Computed values

crystal & symmetry & system & theory & remark & result \\
\hline
MgF₂(110) facet & - & vacancy left by removing a top Mg atom (originally bonded to 5 F) and 2 F, in-plane supercell area: 1.58 nm2 & r2SCAN+rVV10 & not checked against measurements & change in energy once the other metal atoms can change sites -1.04 eV \\
gaseous Ru(CO)4(thf) & - & name: tetracarbonyl(tetrahydrofuran)ruthenium & binary-encounter-Bethe (BEB) theory on Hartree-Fock orbitals with an ωB97M-V threshold & not checked against measurements; Hartree-Fock's electronic state may differ from DFT's & total ionisation cross section σ_ion for 8 eV electrons 0.0887 Å²; total ionisation cross section σ_ion for 10 eV electrons 0.686 Å²; total ionisation cross section σ_ion for 12 eV electrons 1.44 Å²; total ionisation cross section σ_ion for 15 eV electrons 2.89 Å²; total ionisation cross section σ_ion for 20 eV electrons 6.93 Å²; total ionisation cross section σ_ion for 30 eV electrons 15.1 Å² \\
gaseous HfCp(NMe2)3 & - & name: (cyclopentadienyl)tris(dimethylamido)hafnium & r2SCAN-D4//ωB97X-D3(BJ) & not checked against measurements & vertical IP 6.56 eV; adiabatic ionization potential 6.43 eV \\
amorphous Ga-Zn oxide (Ga:Zn = 1:1) & - & Zn atom (with a share of the trapped electrons; neighbours O at 1.99 and 2.01 Å; nearest metal Ga at 2.41 Å; 2.21 Å from the defect) at an O vacancy holding one H (charge -1; as H on metal; the missing O was bonded to 2 Ga and 2 Zn; nearest metals Zn at 1.9 Å, Ga at 2.1 Å, Ga at 2.1 Å, Zn at 2.2 Å and Zn at 3.2 Å) & r²SCAN & not checked against measurements; a learned potential made the glass; metals trap two of the electrons, and in HSE06 such forms are almost never as stable as charge +1; without the cell's charged background, about 0.2 eV higher per unit of positive charge; with the core hole its sign may differ & Zn 1s binding energy shift in the initial-state approximation, relative to the Zn mean in the pristine film 0.84 eV; ΔEB(Zn 1s, initial state) with respect to the same site in the defect-free cell 0.46 eV \\
amorphous phase of In-Ga-Zn-O with 1:3:2 cation stoichiometry & - & O atom (bonded to 1 In and 2 Ga; 2.70 Å from the defect) at interstitial H (charge -1; as H on metal; nearest metals In at 1.8 Å, Ga at 2.7 Å, Ga at 2.7 Å, Zn at 2.8 Å and Zn at 2.9 Å) & LAK on r2SCAN geometries & such values missed their lab check; a learned potential made the glass; usually not the lowest form at this charge & nuclear quadrupole coupling constant C_Q of ¹⁷O 5.38 MHz \\
non-crystalline InGaZnO₄ formed by cooling at 270 kelvin per picosecond & - & Zn atom (bonded to 4 O; 2.82 Å from the defect) at an O vacancy (charge +2; the missing O was bonded to 1 In, 1 Ga and 1 Zn; nearest metals In at 2.6 Å, Zn at 2.7 Å, Zn at 2.8 Å, Ga at 2.9 Å and In at 3.1 Å) & LAK on r2SCAN geometries & such values missed their lab check; a learned potential made the glass; includes a lasting rearrangement of the glass & ⁶⁷Zn quadrupolar coupling constant C_Q 28.4 MHz \\
Ti & P63/mmc & interstitial F, most stable site, F next to 6 Ti, F taken from HF with release of H2 & RPBE on rescaled r2SCAN geometries & not checked against measurements & heat of solution without zero-point correction -0.37 eV; heat of solution with the ZPE correction calculated in r2SCAN -0.42 eV \\
Si (silicon) & P6₃/mmc & Ga on Si's site at the I3 (T2) stacking fault on (0001), charge state -1 & r2SCAN (VASP) & not checked against measurements & ΔE_seg (site adjacent to the fault plane, nearest position, negative = segregation favored) 0.007 eV \\
monoclinic hafnium oxide & - & H interstitial adjacent to a N interstitial (Hᵢ–Nᵢ), spin-polarized, total moment 1 μB at charge state +1 and 0 μB at charge state 0, not the lowest-energy structure but a metastable one at charge state +1 & DD-r2SCAN & one charge is never the lowest (negative U); such barriers missed their lab check, and real ones can be far lower & ΔEb for e⁻ capture (Marcus), initial charge state +1 1.38 eV \\
amorphous Si3N4 with 4.3 NH2 and 4.3 NH per nm² & - & reaction N-H* + Hf(MeCp)2Me2 → N-Hf(MeCp)Me2* + MeCpH (Hf(MeCp)2Me2 = dimethylbis(methylcyclopentadienyl)hafnium), 2.33 nm² cell & optB88-vdW//r2SCAN+rVV10 & not checked against measurements; its edge-sharing tetrahedra may be unusually reactive; one patch of a glass that a learned potential made; the slab has a lower form & reaction energy to the adsorbed products, relative to the separated reactants -0.53 eV; reaction energy from the separated reactants to the separated products 0.14 eV; by-product desorption energy 0.67 eV \\
wurtzite indium nitride & P6₃mc & Al replacing In (Al_In), uncharged & HSE06 & - & onsite force constant Φii of the aluminum atom along any direction 16.4 eV/Å² \\
SiHN(CH₃)₂(ads) on Mo(321) & - & - & RPBE//rev-vdW-DF2 & the same calculation in rev-vdW-DF2 missed its lab check & formation energy with CH₄(g), NH₃(g), SiH₄(g) and H₂(g) as reference species 0.39 eV \\